Simulation summary

Calculations on ZnRuPd6 (space group P4/mmm, no. 123) with MACE-MPA-0 (machine-learned potential) yield a lowest q = 0 optical phonon frequency ν_opt (minus sign if imaginary) of 97.64 1/cm.
With EAM (force field), we obtain for CoFe8Ni3 (space group P2/m, no. 10) a lowest q = 0 optical phonon frequency ν_opt (minus sign if imaginary) of 91.78 1/cm.
With EAM (force field), we obtain for Mo3Pt5 (space group Pmm2, no. 25) a lowest q = 0 optical phonon frequency ν_opt (minus sign if imaginary) of 48.13 1/cm.
Calculations on SrAlGeH (space group P3m1, no. 156) (+2% biaxial strain in the (10-10) plane, other dimensions held) with GGA-PBEsol yield a lowest q = 0 optical phonon frequency ν_opt (minus sign if imaginary) of 111.4 1/cm.
Calculations on VRu5ZrN7 (space group R3m, no. 160) with MACE-MPA-0 (machine-learned potential) yield a lowest q = 0 optical phonon frequency ν_opt (minus sign if imaginary) of -90.44 1/cm.
With r²SCAN, we obtain for TaIrCoCu (space group F-43m, no. 216) a lowest q = 0 optical phonon frequency ν_opt (minus sign if imaginary) of 172.8 1/cm.
With MACE-MPA-0 (machine-learned potential), we obtain for Sn3Sb2Se3Te3 (space group C2/m, no. 12) a lowest q = 0 optical phonon frequency ν_opt (minus sign if imaginary) of -80.73 1/cm.
Calculations on MnNi14Sn (space group P4/mmm, no. 123) with GGA-PBEsol yield a lowest q = 0 optical phonon frequency ν_opt (minus sign if imaginary) of 101.8 1/cm.
With PET-OMat-S (machine-learned potential), we obtain for GaAl2B2As5 (space group R3m, no. 160) a lowest q = 0 optical phonon frequency ν_opt (minus sign if imaginary) of 49.17 1/cm.
With vdW-DF-cx, we obtain for mercurous fluoride (space group I4/mmm, no. 139) (at 0.5 GPa) a lowest q = 0 optical phonon frequency ν_opt (minus sign if imaginary) of 37.39 1/cm.
Calculations on Hf2VW3 (space group P4/mmm, no. 123) with MACE-MPA-0 (machine-learned potential) yield a lowest q = 0 optical phonon frequency ν_opt (minus sign if imaginary) of 52.64 1/cm.
Calculations on Mg2SnCdTe4 (space group C2/m, no. 12) with r²SCAN yield a lowest q = 0 optical phonon frequency ν_opt (minus sign if imaginary) of 50.23 1/cm.